DFT results

At the mBEEF level, Sr_Ta in TaCo2Al [Fm-3m] (1 in 8) (remark: doubtful: it includes the strain energy of another functional's geometry) shows a substitution energy of 4.43 eV.
According to PET-OMAD-S (machine-learned potential), Cd_Al (site 2 of 5) in Ga3Al5As8 [Pm] (1 in 10) has a substitution energy of 1.23 eV.